Simulation summary

MgS (magnesium sulfide) (space group P3m1) by r²SCAN => formation energy -1.67 eV per atom [experiment: MgS (Fm-3m): formation enthalpy -84.39 kcal/mol (298 K)]
Hf3Zr2SSe9 (space group P3m1) by rev-vdW-DF2 => formation energy -1.39 eV per atom
Hg2Zn5Se7 (space group I-4m2) by HSE => formation energy -0.70 eV per atom
Rb2PdPtO4 (space group C2), C2 ordered phase by GGA-PBEsol (remark: doubtful: it relaxed to a cell whose proportions differ from the given one's by over 8%) => formation energy -0.96 eV per atom
CoNiV2Sb4 (space group P-3m1) by GGA-PBEsol => formation energy -0.08 eV per atom
Sn3Se2Te (space group Cmc21) by HSE (remark: doubtful: it includes the strain energy of another functional's geometry) => formation energy -0.29 eV per atom
Pd3CuSn2Sb6 (space group R-3) by r²SCAN => formation energy -0.19 eV per atom
ordered Hf0.5Zr0.5N (space group P-6m2), relaxed from P3m1 by GGA-PBEsol => formation energy -1.93 eV per atom
AlAsS4 (space group I-4) by DFT-LDA => formation energy -0.49 eV per atom
Nb4MnRu (space group Pmmn) by MACE-MPA-0 (machine-learned potential) => formation energy -0.14 eV per atom
TaAu3 (space group Fm-3m) by r²SCAN => formation energy 0.04 eV per atom
Ta2Pd2GeSi (space group Pmc21) by GGA-PBEsol => formation energy -0.57 eV per atom
InGaNAs (space group Pmm2) by r²SCAN => formation energy -0.17 eV per atom
In5AlN3As3 (space group P3m1) by GGA-PBEsol => formation energy 0.07 eV per atom
PdNi2AuIn2 (space group Cmmm) by LAK (remark: doubtful: it includes the strain energy of another functional's geometry) => formation energy -0.06 eV per atom
NiVGe (space group I4/mmm) by RPA@r²SCAN => formation energy -0.20 eV per atom